Calculated properties

Mg18LuLiSe16S4 (space group P3m1, no. 156), gap: G0W0, wavelength: 490, thickness: 500 | r²SCAN with independent particles and G0W0's gap | absorption coefficient at 490 nm: 0.46 per μm | photovoltaic efficiency limit for an absorber thickness of 500 nm: 3.1 % | ε∞ (IPA): 5.13